formula; case; method; remark; log10 of the first-order rate constant for reaction of the adsorbed species, in s⁻¹, at 250 °C
hydroxylated m-ZrO2(-111) surface (4.5 bridging OH/nm²); "reaction [C4H8O]H* + Hf(NMe2)4 → [C4H8O]Hf(NMe2)3* + HNMe2 (Hf(NMe2)4 = tetrakis(dimethylamido)hafnium) at a full inhibitor layer of butanal (bound by butanal + H* → C4H9O*; 3.0 per nm²), less one molecule per cell,, 1.33 nm² cell, gas at 10 Pa"; transition-state theory on rev-vdW-DF2//r2SCAN+rVV10; "not checked against measurements; an unconfirmed saddle; with estimated vibrations"; 4.5